We ran B3LYP-D3(BJ) energies with OrbMol vibrations in transition-state theory and a hole-coating simulation on the SiH2(CH3)(OCH3) precursor at a process temperature of 150 °C and found that its log10 of the fractional coverage θ on the less reactive surface is -4.08.

When SiHCl2(NCCCC) at a process temperature of 150 °C is calculated with B3LYP-D3(BJ) energies with OrbMol vibrations in transition-state theory and a hole-coating simulation, the log10 of the fractional coverage θ on the less reactive surface is -3.57.

When SiH3(NCC(F)(F)F), 200 °C is calculated with B3LYP-D3(BJ) energies with OrbMol vibrations in transition-state theory and a hole-coating simulation, the log10 of the fractional coverage θ on the less reactive surface is -3.61.